DFT results

Calculations on a Ga atom (bonded to 4 O; 3.05 Å from the defect) at interstitial H (charge -1; as H on metal; nearest metals Ga at 1.6 Å, Zn at 2.0 Å, Ga at 3.1 Å, Zn at 3.1 Å and Zn at 3.2 Å) in amorphous oxide of Ga and Zn in the atomic ratio 5:1 with r²SCAN (remark: not checked against measurements; a learned potential made the glass; usually not the lowest form at this charge; includes a lasting rearrangement of the glass; without the cell's charged background, about 0.2 eV higher per unit of positive charge; with the core hole its sign may differ) yield a Ga 1s XPS binding energy shift (initial-state approximation) referenced to the mean of all Ga sites in the defect-free film of -0.42 eV and a Ga 1s BE shift (initial state only, same atom, defective minus pristine) of -0.31 eV.

Calculations on the reaction N-H* + WF6 → N-WF5* + HF (first ligand exchange) on GaN(10-10), with one NH2 on each top Ga and one H on each top N (0.99 nm² cell) with r²SCAN+rVV10 (remark: other bonds change too; charges from the smooth valence density) yield an atoms-in-molecules (Bader) charge on the reacting nitrogen in the activated complex of -1.36 e, an atoms-in-molecules (Bader) charge on the reacting hydrogen in the activated complex of 0.60 e, an atoms-in-molecules (Bader) charge on the reacting tungsten in the activated complex of 3.18 e and an atoms-in-molecules (Bader) charge on the reacting fluorine in the activated complex of -0.73 e.

With r²SCAN ΔSCF on r²SCAN+rVV10 geometries, we obtain for an I atom (in GeI2; bonded to Ge; one of 2 alike) of the adsorbed product of the step O-H* + O-GeI3* → (O)2GeI2* + HI (earlier: GeI4 binds at O-H and loses I as HI) on OH-terminated amorphous SiO2 (4.1 OH nm⁻²) (coverage 0.69 per nm²) (remark: not checked against measurements; one small patch, and a learned potential made the glass; the surface is metastable, as it has a lower form; the product may have lower forms) an I 3d5/2 XPS chemical shift referenced to the I atom bonded to Ge in the free GeI4 molecule of 0.10 eV, an initial-state contribution to the I 3d5/2 core-level shift relative to I bonded to Ge in gas-phase GeI4 of 0.38 eV and a screening contribution to the I 3d5/2 binding energy shift with respect to I bound to Ge in gaseous GeI4 of -0.28 eV.

Calculations on the reaction Hf(SCH3)3* + Cl* + CH3SH(g) → Hf(SCH3)4* + HCl(g) at a top Hf atom (originally bonded to 4 O and 3 Cl) on Cl-terminated m-HfO2(-111) (9.2 Cl nm⁻²) (1.31 nm² cell) with HSE06-D3(BJ)//r²SCAN+rVV10 (remark: not checked against measurements; includes the strain of a crowded layer; may include a rearrangement of the surface) yield a reaction energy of the ligand uptake step of 0.52 eV.

Calculations on an I atom (bonded to 3 W of the surface) of reacted TiI4 (split into I3Ti (on W) and I (on W)) on uncovered (110) face of tungsten (coverage 0.88 per nm²) with r²SCAN ΔSCF on r²SCAN+rVV10 geometries (remark: its lab check passed, but had no case like this; other products may be lower) yield an I 3d5/2 core-level binding energy relative to EF (calibrated against one experimental peak) of 620.44 eV.

Calculations on the surface reaction H2O* → OH* + H* over Ir(111) in the presence of 3.1 adsorbed acac groups per nm² (1.61 nm² cell, acac: acetylacetonate) with harmonic transition-state theory on rev-vdW-DF2 (remark: this method missed its lab check on clean surfaces' barriers; the layer rearranges into a lower form than its reference; the layer has a lower arrangement that the search missed; the barrier may be too high, as the path starts above the reactants' lowest state; counts from the reactant's rearranged layer; the top may be too high, as its layer is in a higher form than the reactant's; the search may have missed a lower arrangement of the layer) yield a log10 of the forward rate constant in s⁻¹ at 200 °C of 4.1, a log10 of the forward rate constant in s⁻¹ at 300 °C of 5.7 and a log10 of the forward rate constant in s⁻¹ at 400 °C of 6.8.

With r²SCAN, we obtain for WC [P-6m2] (WC-type structure, under a constant hydrostatic pressure of 4 GPa, in tension along [2-1-10], other stresses relaxed, stress and strain counted from the hydrostatic state) a true stress at 30% tensile strain of 65.1 GPa.

Calculations on HCOO on Rh(211) in the presence of preadsorbed Cp (1.7 × 10¹⁴ cm⁻²) (1.78 nm² cell) with r²SCAN+rVV10//rev-vdW-DF2 (remark: the same calculation in rev-vdW-DF2 missed its lab check on clean surfaces; the search may have missed a lower arrangement of the layer; the slab's lower magnetic state isn't used; the clean surface's cell may differ in width) yield a change in adsorption energy relative to the clean surface (positive = weaker binding) of -0.06 eV.